{"compound": "cubic Ta", "space_group": "Im3̄m", "system": "cobalt interstitial migration", "method": "PBEsol on r²SCAN geometries", "remark": "not checked against measurements", "solution energy at the highest saddle point, relative to bulk Co [eV]": 2.65}
{"compound": "tetragonal MoSi₂", "space_group": "I4/mmm", "system": "aluminum interstitial migration", "method": "optB86b-vdW on r²SCAN geometries", "remark": "not checked against measurements; may not be converged with the cell's size", "solution energy at the highest saddle point, relative to bulk Al [eV]": 5.70}
{"compound": "hexagonal TiB₂", "space_group": "P6/mmm", "system": "tungsten interstitial migration", "method": "optB86b-vdW on r²SCAN geometries", "remark": "not checked against measurements; may not be converged with the cell's size", "solution energy at the highest saddle point, relative to bulk W [eV]": 14.43}
{"compound": "WSi2", "space_group": "I4/mmm", "system": "Li migration by the interstitial mechanism", "method": "r2SCAN", "remark": "not checked against measurements; may not be converged with the cell's size", "solution energy at the highest saddle point, relative to bulk Li [eV]": 5.92}